Calculated properties

Calculations on TaH2Cp2 adsorbed on Si-terminated TaSi2(10-12) with rev-vdW-DF2 yield a shortest bond from adsorbate Ta to surface Si of 2.69 Å, a shortest bond from adsorbate Ta to surface Ta of 3.61 Å, a shortest bond from adsorbate H to surface Ta of 2.13 Å, a longest Ta-C bond length within the adsorbate of 2.42 Å, a longest C-C bond length within the adsorbate of 1.43 Å and a longest Ta-H bond length within the adsorbate of 1.87 Å.